Computed values

Within r²SCAN+rVV10, hydroxylated m-ZrO<sub>2</sub>(001) (7.5 bridging OH/nm²) after adsorption of 3.7 HCl/nm² (1.07 nm² slab cell) (remark: from a provisional projection) is found to have a mean ICOHP of the intact back bonds to Zr before the modification (surface O bonded to 1 H of the added atoms) of -6.25 eV and a mean ICOHP of the intact back bonds to Zr after the modification (surface O bonded to 1 H of the added atoms) of -4.48 eV.